DFT results

formula	symmetry	case	theory	result
SrBrF5	P-1	-	PBE0	volume per atom 18.8 Å³ per atom
Zn2SnSiSb4	I-4	(211) surface	DFT-r2SCAN	specific surface energy 0.61 J/m2
Y3N2F2	R-3m	-	r2SCAN+D4	density 5.61 g cm⁻³; formation energy ΔEcp relative to the most competing phases 35 meV atom⁻¹; Fermi-level density of states 0.15 per eV per atom
CuBe2GaSe4	I-42m	-	DFT-r2SCAN	magnetic moment per atom 0.00 μB per atom
Y4C3	I-43d	-	HSE06 with spin-orbit coupling where it matters, over all directions	average electron effective mass 0.33 m_0
BaSn7S8	Cm	temperature: 600, bands: hse06, carriers: holes, doping: 19	AMSET without the carriers' screening of phonons (r2SCAN's bands fitted to HSE06's, with spin-orbit coupling)	p-type carrier mobility at 600 K computed with AMSET 18 cm²/(V s); second-best-axis μp at 600 K computed with AMSET 21 cm²/(V s); polar optical phonon (POP) fraction of intrinsic hole scattering at 600 K 94 %; 1/τ_POP (holes, pure crystal, 600 K) 168.4 per ps; AMSET-calculated mobility at 600 K for a hole concentration of 10¹⁹ cm⁻³ 17 cm²/(V s); AMSET electrical conductivity at 600 K for a hole concentration of 10¹⁹ cm⁻³ 27 S/cm
Ru2HfSi	Fm-3m	temperature: 300	DFT-r2SCAN	κL along the highest-κ direction at room temperature (r2SCAN, BTE) 16.04 W/m-K; κL (avg., isotopically pure, 300 K, r2SCAN-BTE) 17.93 W/m-K; four-phonon scattering rate of heat-carrying phonons normalized to their total rate at room temperature (Boltzmann equation, r2SCAN functional) 4.4 %; thermal-conductivity-weighted median phonon mean free path at room temperature from r2SCAN BTE calculations 28.1 nm; lattice thermal conductivity along the a axis at room temperature from the Boltzmann transport equation with r2SCAN 16.04 W/m-K; b-axis lattice thermal conductivity at room temperature from the Boltzmann transport equation with r2SCAN 16.04 W/m-K
Sb4B2O9	Pmmn	-	DFT-HSE06	volume per atom 22.5 Å³ per atom
Li16Cu32GaGe3Si12	I4mm	-	r2SCAN, from the optical spectrum	free-carrier plasma energy 4.73 eV
MoB3	R-3m	-	r2SCAN with the coupling to phonons	Sommerfeld coefficient γ (r2SCAN, SOC-corrected where applicable) 1.33 mJ/(mol K²)
SrCa3Al2Si6	P-3m1	-	DFT-r2SCAN	density 2.68 g cm⁻³; formation energy ΔEcp relative to the most competing phases 68 meV atom⁻¹; cohesive energy per atom 4.00 eV atom⁻¹; Fermi-level density of states 0.32 per eV per atom
SrW2O6	C2/m	-	r2SCAN+U	elastic shear modulus 40 GPa; modulus of elasticity in tension 105 GPa